Computed values

With GGA-PBEsol, we obtain for Li2SrPH (Cmcm) a mean electron effective mass of 0.77 electron masses.